Calculated properties

1. antipolar o-ZrO2 (Pbca) with 6.25% La cation substitution compensated by 1.56% vacancies on the O sublattice, zero stress, one Zr30La2O63 special quasirandom structure (SQS): DFT-r2SCAN (remark: not checked against measurements) shortest pseudocubic lattice parameter 5.075 Å, pseudocubic lattice parameter bpc, with apc ≤ bpc ≤ cpc 5.144 Å, pseudocubic long-axis length 5.298 Å
2. antipolar Pbca HfO2 co-doped with 6.25% Gd and 3.12% Ce on the cation sublattice and charge-compensated by 1.56% vacancies on the O sublattice, zero stress, one Hf29Gd2CeO63 special quasirandom structure (SQS): DFT-PBEsol (remark: not checked against measurements) shortest pseudocubic lattice parameter 5.035 Å, pseudocubic lattice parameter bpc, with apc ≤ bpc ≤ cpc 5.099 Å, pseudocubic long-axis length 5.241 Å
3. tetragonal (P42/nmc) Hf0.5Zr0.5O2 with Al on 6.25% of the cation sites and compensating vacancies on 1.56% of the O sites, clamped to the polar phase's (001) plane at -3% biaxial strain, in its own lowest orientation, one quasi-random Hf15Zr15Al2O63 cell: DFT (LDA) (remark: not checked against measurements; the tetragonal cell is distorted, and is tetragonal only on average) shortest pseudocubic lattice parameter 4.828 Å, pseudocubic lattice parameter bpc, with apc ≤ bpc ≤ cpc 5.023 Å, pseudocubic long-axis length 5.156 Å
4. Mg-doped m-ZrO2 (P21/c), 3.12 cat% Mg, with 1.56% compensating O vacancies, epitaxially strained to the (001) plane of the polar phase at -1% biaxial strain, in its own lowest-energy orientation, single Zr31MgO63 SQS: r2SCAN+rVV10 (remark: not checked against measurements) shortest pseudocubic lattice parameter 5.008 Å, pseudocubic lattice parameter bpc, with apc ≤ bpc ≤ cpc 5.209 Å, pseudocubic long-axis length 5.330 Å
5. monoclinic (P21/c) Hf0.5Zr0.5O2 with La on 3.12% of the cation sites and Ta on 3.12% of the cation sites, stress-free, one quasi-random Hf15Zr15LaTaO64 cell: DFT-PBEsol (remark: not checked against measurements) shortest pseudocubic lattice parameter 5.128 Å, pseudocubic lattice parameter bpc, with apc ≤ bpc ≤ cpc 5.208 Å, pseudocubic long-axis length 5.288 Å
6. monoclinic ZrO2 of space group P21/c doped with Ta at a 12.5% cation-site fraction and N at a 6.25% anion-site fraction, zero stress, one Zr28Ta4O60N4 special quasirandom structure (SQS): DFT-r2SCAN (remark: not checked against measurements) shortest pseudocubic lattice parameter 5.134 Å, pseudocubic lattice parameter bpc, with apc ≤ bpc ≤ cpc 5.191 Å, pseudocubic long-axis length 5.326 Å
7. monoclinic (P21/c) Hf0.5Zr0.5O2 with Y on 6.25% of the cation sites and compensating vacancies on 1.56% of the O sites, clamped to the polar phase's (001) plane at +2% biaxial strain, in its own lowest orientation, one quasi-random Hf15Zr15Y2O63 cell: DFT (LDA) (remark: not checked against measurements) shortest pseudocubic lattice parameter 5.112 Å, pseudocubic lattice parameter bpc, with apc ≤ bpc ≤ cpc 5.118 Å, pseudocubic long-axis length 5.311 Å
8. antipolar orthorhombic (Pbca) ZrO2 with Y on 6.25% of the cation sites, Ce on 3.12% of the cation sites and compensating vacancies on 1.56% of the O sites, stress-free, one quasi-random Zr29Y2CeO63 cell: DFT-r2SCAN shortest pseudocubic lattice parameter 5.083 Å, pseudocubic lattice parameter bpc, with apc ≤ bpc ≤ cpc 5.145 Å, pseudocubic long-axis length 5.287 Å
9. tetragonal HfO2:Ce (P42/nmc, Ce at 6.25% of cations), zero stress, one Hf30Ce2O64 special quasirandom structure (SQS): DFT-HSE06 (remark: not checked against measurements) shortest pseudocubic lattice parameter 5.079 Å, pseudocubic lattice parameter bpc, with apc ≤ bpc ≤ cpc 5.082 Å, pseudocubic long-axis length 5.204 Å
10. Ca-doped polar orthorhombic HfO2 (Pca2₁) with Ca on 3.12% of cation sites and charge-compensating vacancies on 1.56% of O sites, epitaxially strained to the (111) plane of the polar phase at +3% biaxial strain, in its own lowest-energy orientation, single Hf31CaO63 SQS: DFT-r2SCAN (remark: not checked against measurements) shortest pseudocubic lattice parameter 5.098 Å, pseudocubic lattice parameter bpc, with apc ≤ bpc ≤ cpc 5.122 Å, pseudocubic long-axis length 5.328 Å
11. monoclinic (P21/c) HfO2 with Y on 3.12% and Sc on 3.12% of cation sites and compensating vacancies on 1.56% of O sites, zero stress, one Hf30YScO63 special quasirandom structure (SQS): DFT-r2SCAN (remark: not checked against measurements) shortest pseudocubic lattice parameter 5.130 Å, pseudocubic lattice parameter bpc, with apc ≤ bpc ≤ cpc 5.188 Å, pseudocubic long-axis length 5.297 Å
12. tetragonal (P42/nmc) HfO2:Be with Be at a cation-site fraction of 3.12% and compensating V_O at an O-site fraction of 1.56%, epitaxially strained to the (001) plane of the polar phase at 0% biaxial strain, in its own lowest-energy orientation, single Hf31BeO63 SQS: DFT-PBEsol (remark: not checked against measurements; the tetragonal cell is distorted, and is tetragonal only on average) shortest pseudocubic lattice parameter 5.033 Å, pseudocubic lattice parameter bpc, with apc ≤ bpc ≤ cpc 5.046 Å, pseudocubic long-axis length 5.229 Å
13. antipolar Pbca-HfO2 with 37.5% of the host cations replaced by cerium, zero stress, one Hf20Ce12O64 special quasirandom structure (SQS): DFT (LDA) shortest pseudocubic lattice parameter 5.158 Å, pseudocubic lattice parameter bpc, with apc ≤ bpc ≤ cpc 5.167 Å, pseudocubic long-axis length 5.241 Å
14. monoclinic HfO2 of space group P21/c doped with Nb at a 6.25% cation-site fraction and N at a 3.12% anion-site fraction, zero stress, one Hf30Nb2O62N2 special quasirandom structure (SQS): DFT (LDA) (remark: not checked against measurements) shortest pseudocubic lattice parameter 5.043 Å, pseudocubic lattice parameter bpc, with apc ≤ bpc ≤ cpc 5.130 Å, pseudocubic long-axis length 5.220 Å
15. non-polar orthorhombic (Pbcn) HfO2 with Y on 6.25% of the cation sites, compensating vacancies on 1.56% of the O sites and uncompensated vacancies on 3.12% of the O sites, zero stress, one Hf30Y2O61 special quasirandom structure (SQS): DFT-PBEsol (remark: not checked against measurements; an electronic state is unsure) shortest pseudocubic lattice parameter 4.943 Å, pseudocubic lattice parameter bpc, with apc ≤ bpc ≤ cpc 5.195 Å, pseudocubic long-axis length 5.668 Å
16. antipolar orthorhombic (Pbca) Hf0.5Zr0.5O2 with Ce on 6.25% of the cation sites, clamped to the polar phase's (111) plane at +1% biaxial strain, in its own lowest orientation, one quasi-random Hf15Zr15Ce2O64 cell: DFT-r2SCAN (remark: not checked against measurements) shortest pseudocubic lattice parameter 5.088 Å, pseudocubic lattice parameter bpc, with apc ≤ bpc ≤ cpc 5.123 Å, pseudocubic long-axis length 5.291 Å
17. Y-doped m-HfO2 (P21/c), 6.25 cat% Y, with 1.56% compensating O vacancies, epitaxially strained to the (001) plane of the polar phase at +2% biaxial strain, in its own lowest-energy orientation, single Hf30Y2O63 SQS: r2SCAN+rVV10 (remark: not checked against measurements) shortest pseudocubic lattice parameter 5.133 Å, pseudocubic lattice parameter bpc, with apc ≤ bpc ≤ cpc 5.135 Å, pseudocubic long-axis length 5.350 Å
18. lutetium and tantalum co-doped HfO2, monoclinic P21/c polymorph, 6.25% and 6.25% of cation sites respectively, zero stress, one Hf28Lu2Ta2O64 special quasirandom structure (SQS): DFT (LDA) (remark: not checked against measurements) shortest pseudocubic lattice parameter 5.051 Å, pseudocubic lattice parameter bpc, with apc ≤ bpc ≤ cpc 5.146 Å, pseudocubic long-axis length 5.214 Å
19. Co-doped m-ZrO2 (P21/c), 6.25 cat% Co, with 3.12% compensating O vacancies, zero stress, one Zr30Co2O62 special quasirandom structure (SQS): DFT-HSE06 (remark: not checked against measurements) shortest pseudocubic lattice parameter 5.156 Å, pseudocubic lattice parameter bpc, with apc ≤ bpc ≤ cpc 5.184 Å, pseudocubic long-axis length 5.316 Å
20. antipolar orthorhombic (Pbca) HfO2 where Sc occupies 6.25% of the cation sites and the O sublattice has 1.56% compensating and 3.12% uncompensated vacancies, zero stress, one Hf30Sc2O61 special quasirandom structure (SQS): DFT-PBEsol (remark: not checked against measurements) shortest pseudocubic lattice parameter 4.988 Å, pseudocubic lattice parameter bpc, with apc ≤ bpc ≤ cpc 5.036 Å, pseudocubic long-axis length 5.206 Å
21. tetragonal (P42/nmc) ZrO2:Er with Er at a cation-site fraction of 6.25% and compensating V_O at an O-site fraction of 1.56%, epitaxially strained to the (001) plane of the polar phase at +2% biaxial strain, in its own lowest-energy orientation, single Zr30Er2O63 SQS: DFT-PBEsol (remark: not checked against measurements; the tetragonal cell is distorted, and is tetragonal only on average) shortest pseudocubic lattice parameter 5.092 Å, pseudocubic lattice parameter bpc, with apc ≤ bpc ≤ cpc 5.166 Å, pseudocubic long-axis length 5.370 Å
22. polar orthorhombic (Pca21) Hf0.5Zr0.5O2 with Sc on 6.25% of the cation sites and compensating vacancies on 1.56% of the O sites, clamped to the polar phase's (111) plane at 0% biaxial strain, in its own lowest orientation, one quasi-random Hf15Zr15Sc2O63 cell: DFT-r2SCAN (remark: not checked against measurements) shortest pseudocubic lattice parameter 5.058 Å, pseudocubic lattice parameter bpc, with apc ≤ bpc ≤ cpc 5.087 Å, pseudocubic long-axis length 5.253 Å
23. t-phase (P42/nmc) Hf0.5Zr0.5O2 with Y dopants on 6.25% of cation sites and both compensating (1.56%) and uncompensated (3.12%) vacancies on the O sublattice, zero stress, one Hf15Zr15Y2O61 special quasirandom structure (SQS): r2SCAN+rVV10 (remark: not checked against measurements) shortest pseudocubic lattice parameter 5.079 Å, pseudocubic lattice parameter bpc, with apc ≤ bpc ≤ cpc 5.082 Å, pseudocubic long-axis length 5.160 Å
24. antipolar orthorhombic (Pbca) ZrO2 with Sn on 6.25% of the cation sites and uncompensated vacancies on 3.12% of the O sites, stress-free, one quasi-random Zr30Sn2O62 cell: r2SCAN+rVV10 (remark: not checked against measurements) shortest pseudocubic lattice parameter 5.011 Å, pseudocubic lattice parameter bpc, with apc ≤ bpc ≤ cpc 5.107 Å, pseudocubic long-axis length 5.266 Å
25. ZrO2 in the antipolar Pbca phase with Ta substituting on 12.5% of cation sites and cation vacancies on 3.12% of cation sites compensating the charge, zero stress, one Zr27Ta4O64 special quasirandom structure (SQS): DFT-PBEsol (remark: not checked against measurements) shortest pseudocubic lattice parameter 4.995 Å, pseudocubic lattice parameter bpc, with apc ≤ bpc ≤ cpc 5.060 Å, pseudocubic long-axis length 5.228 Å
26. antipolar o-ZrO2 (Pbca) with 9.38% Ni cation substitution compensated by 4.69% vacancies on the O sublattice, zero stress, one Zr29Ni3O61 special quasirandom structure (SQS): DFT-r2SCAN (remark: not checked against measurements) shortest pseudocubic lattice parameter 5.063 Å, pseudocubic lattice parameter bpc, with apc ≤ bpc ≤ cpc 5.133 Å, pseudocubic long-axis length 5.203 Å
27. tetragonal (P42/nmc) ZrO2 with Mg on 6.25% of the cation sites and compensating vacancies on 3.12% of the O sites, clamped to the polar phase's (111) plane at +2% biaxial strain, in its own lowest orientation, one quasi-random Zr30Mg2O62 cell: DFT-PBEsol (remark: not checked against measurements; the tetragonal cell is distorted, and is tetragonal only on average) shortest pseudocubic lattice parameter 5.101 Å, pseudocubic lattice parameter bpc, with apc ≤ bpc ≤ cpc 5.107 Å, pseudocubic long-axis length 5.192 Å
28. antipolar orthorhombic (Pbca) ZrO2 with Ti on 6.25% of the cation sites, clamped to the polar phase's (111) plane at -2% biaxial strain, in its own lowest orientation, one quasi-random Zr30Ti2O64 cell: DFT-r2SCAN (remark: not checked against measurements) shortest pseudocubic lattice parameter 4.995 Å, pseudocubic lattice parameter bpc, with apc ≤ bpc ≤ cpc 5.051 Å, pseudocubic long-axis length 5.225 Å
29. antipolar Pbca-HfO2 with 6.25% of the host cations replaced by titanium, epitaxially strained to the (111) plane of the polar phase at 0% biaxial strain, in its own lowest-energy orientation, single Hf30Ti2O64 SQS: DFT-r2SCAN (remark: not checked against measurements) shortest pseudocubic lattice parameter 4.995 Å, pseudocubic lattice parameter bpc, with apc ≤ bpc ≤ cpc 5.051 Å, pseudocubic long-axis length 5.226 Å
30. antipolar orthorhombic (Pbca) HfO2 with Mg on 3.12% of the cation sites and compensating vacancies on 1.56% of the O sites, clamped to the polar phase's (001) plane at -2% biaxial strain, in its own lowest orientation, one quasi-random Hf31MgO63 cell: DFT-PBEsol (remark: not checked against measurements) shortest pseudocubic lattice parameter 4.915 Å, pseudocubic lattice parameter bpc, with apc ≤ bpc ≤ cpc 5.116 Å, pseudocubic long-axis length 5.223 Å
31. P21/c ZrO2 with 6.25% of the cations replaced by Ge, epitaxially strained to the (001) plane of the polar phase at -1% biaxial strain, in its own lowest-energy orientation, single Zr30Ge2O64 SQS: DFT-PBEsol (remark: not checked against measurements) shortest pseudocubic lattice parameter 4.982 Å, pseudocubic lattice parameter bpc, with apc ≤ bpc ≤ cpc 5.226 Å, pseudocubic long-axis length 5.317 Å
32. non-polar orthorhombic (Pbcn) HfO2 with Ce on 6.25% of the cation sites, with the dopants filling adjacent cation planes in turn, normal to the polar phase's c axis, Hf30Ce2O64 cell at its equilibrium lattice parameters: DFT-PBEsol shortest pseudocubic lattice parameter 4.946 Å, pseudocubic lattice parameter bpc, with apc ≤ bpc ≤ cpc 5.214 Å, pseudocubic long-axis length 5.703 Å